Simulation summary

[r²SCAN+rVV10] W5Mo2N7 (P-6m2), +4.5% shear strain between [0001] and [11-20]: density of states N(E) averaged over approximately E_F ± 0.4 eV = 0.508 states/eV per atom
[AM05] NaCl-type BaSe, +3.6% uniaxial strain along [111]: effective mass of electrons = 0.42 m_0